MACE-MPA-0 (machine-learned potential) run on tetragonal Pt2Si, ε_[001] = -2%, uniaxial (remark: without LO-TO splitting) finished: ω_max(Γ) = 310 cm^-1
PET-OMat-S+D3(BJ) (machine-learned potential) run on monoclinic Li2TeIBr5 in Cm, under uniaxial strain of +2% in the [100] direction, other dimensions fixed (remark: without LO-TO splitting) finished: ω_max(Γ) = 271 cm^-1